Computed values

crystal	system	functional	remark	result
SiH2I2* → SiH2I* + I* on Cl-precovered Ni/Si-terminated NiSi(111) (6.9 Cl/nm²)	cell cross-section 1.16 nm^2	rev-vdW-DF2	this method missed its lab check on clean surfaces' barriers; the barrier may be too low, as DFT didn't follow the whole path	reverse barrier referenced to the products adsorbed separately 1.62 eV; transition-state energy referenced to the vapor-phase reactant 0.81 eV
P adatom on Au(100)	-	r²SCAN+rVV10	this method missed its lab check on barriers	ΔE_hop, easy direction 0.957 eV
diamond (carbon)	substitutional Mg adjacent to substitutional Sn (Mg_C–Sn_C), charge +1, spin 1/2, about Cs symmetry, nucleus: C with 4 C at 1.52 to 1.55 Å, 2.37 Å from the atom with the most spin, mean of 4 alike	DFT-HSE06	-	carbon-13 contact hyperfine coupling 7.72 MHz; ¹³C anisotropic hyperfine parameter b (A∥ = a + 2b) 2.48 MHz; Voronoi spin population of the atom 0.016 electrons; s-orbital spin population in the atom's PAW sphere 0.001 electrons; Np↑ − Np↓ in the atom's PAW sphere 0.012 electrons
hexagonal La2O3 with a bare (0001) surface	N atom (bonded to 2 C and Si, and to La of the surface) of intact adsorbed SiMe3(NMe2), at a coverage of 0.83/nm²	r²SCAN ΔSCF on r²SCAN+rVV10 geometries	not checked against measurements	initial-state contribution to the N 1s core-level shift relative to N bonded to 2 C and Si in gas-phase SiMe3(NMe2) 1.02 eV